Simulation summary

With PBEsol, we obtain for the (010) surface of In4AlP2Sb3 (Cm) (8.7 Å film) an ionization potential (IP) of 4.87 eV.
With r2SCAN+D3(BJ), we obtain for a 2D form of AgHS (Aem2, No. 39) (4L) an ionization potential (IP) of 5.43 eV.
With TASK, we obtain for a 2D form of InSb₅Se₄Te₅ (Cm, No. 8) (1L) (remark: doubtful) an ionization potential (IP) of 4.90 eV.
With r2SCAN, we obtain for the (010) face of Ge₂Si₅C (Cm, No. 8) (7.3-Å-thick slab) an ionization potential (IP) of 4.91 eV.
With r2SCAN+rVV10, we obtain for the (001) face of clinopyroxene FeLiSi₂O₆ (C2/c, No. 15) (9.9-Å-thick slab) (remark: not the ground state) an ionization potential (IP) of 6.48 eV.
Calculations on the (101̄1) face of Mn₂SrF₆ (P3̄1m, No. 162) (14.0-Å-thick slab) with optB88-vdW yield an ionization potential (IP) of 4.56 eV.
Calculations on the (112̄0) face of ordered Ga₀.₆Al₀.₄P₀.₈Sb₀.₂ (R3m, No. 160) (3.9-Å-thick slab) with HSE06 yield an ionization potential (IP) of 5.99 eV.
With HSE06, we obtain for the (112̄0) face of MgKSbCl₆ (P312, No. 149) (13.4-Å-thick slab) an ionization potential (IP) of 7.37 eV.
Calculations on the (112̄0) face of Bi₂AcLi₃ (P3̄m1, No. 164) (9.5-Å-thick slab) with LDA yield an ionization potential (IP) of 3.89 eV.
With HISS, we obtain for the (100) face of NbK₂FrO₄ (I4̄2m, No. 121) (6.5-Å-thick slab) an ionization potential (IP) of 6.48 eV.
With HISS, we obtain for the (11-20) surface of YScCSe (R3m) (5.4 Å film) an ionization potential (IP) of 4.03 eV.
Calculations on the (100) face of SnLa₂Se₅ (Pbam, No. 55) (4.0-Å-thick slab) with r2SCAN yield an ionization potential (IP) of 6.19 eV.
Calculations on the (112̄0) face of BiSc₂Se (R3m, No. 160) (7.8-Å-thick slab) with r2SCAN yield an ionization potential (IP) of 3.88 eV.
With HISS, we obtain for a 2D form of TiS₃ (Cmcm, No. 63) (2L) an ionization potential (IP) of 6.05 eV.
With LDA, we obtain for a 2D form of ordered Sn₀.₅Ge₀.₅Se₂ an ionization potential (IP) of 6.05 eV.
With r2SCAN, we obtain for the (010) face of ZrLa₂MgO₆ (P2₁/c, No. 14) (11.5-Å-thick slab) an ionization potential (IP) of 5.76 eV.